We ran PBEsol on antisite disorder in Al3Ti [I4/mmm] (D022 structure, long-range order parameter 0.50, where 1 is ordered and 0 random) (remark: a cell changed shape, which a film might not allow) and found that its ρ_calc is 3.36 g/cc and its volume dilatation referred to a perfect lattice of as many sites (uncertain by no less than 0.5 percentage points) is 2.2 %. We ran r²SCAN on a Si dangling bond (Si_2O≡Si•) near the interface of the HfO2/SiO2 stack with Si(001) (model 2) (0.5 Å into the Si from interface 4, the lower (001) face of Si against SiO2, total charge 0, reaction: Si• + H2 → Si-H + H) (remark: one path at one site in one model; the released atom ends up bonded, not free; only H's modes are counted; the same calculation in HSE06 missed its lab check) and found that its ZPE(TS) − ZPE(initial state), H isotope is -0.060 eV, its zero-point vibrational energy (ZPVE) correction to the forward barrier height, deuterium case is -0.042 eV, its zero-point vibrational energy correction to the reverse activation barrier, ordinary hydrogen (¹H) is -0.169 eV, its zero-point energy correction to the reverse barrier for deuterium is -0.120 eV, its zero-point energy of the products minus that of the reactants, with hydrogen is 0.109 eV and its ZPE correction to the reaction energy (D) is 0.077 eV.